{"formula": "monoclinic IrNiCa2O6", "sg": "C2/m", "xc": "r2SCAN+U", "electron mass (along b) [m_e]": 0.87, "electron mass (along a) [m_e]": 8.4}
{"formula": "monoclinic CsCrAs2O8", "sg": "C2/m", "xc": "r2SCAN+U", "electron mass (along a) [m_e]": 1.0, "electron mass (along b) [m_e]": 2.3}
{"formula": "triclinic C16H32Cl2Ga2N2O2", "sg": "P-1", "xc": "r2SCAN+rVV10", "electron mass (at 2° from b) [m_e]": 3.1}
{"formula": "Cs5PmO4", "sg": "Pmmn", "xc": "r2SCAN+rVV10", "electron mass (along a) [m_e]": 0.43, "electron mass (along b) [m_e]": 0.55, "electron mass (along c) [m_e]": 0.58}